BiNbS2Se2 (space group P3m1, No. 156) by GGA-PBE (remark: doubtful: it includes the strain energy of another functional's geometry) → enthalpy of formation -0.36 eV per atom